| crystal | symmetry | system | theory | remark | surface energy [J/m^2] |
|---|---|---|---|---|---|
| MgIrZn2 | I-4m2 | (100) surface, 3.8 Å film | TM | doubtful: it includes the strain energy of another functional's geometry | 1.45 |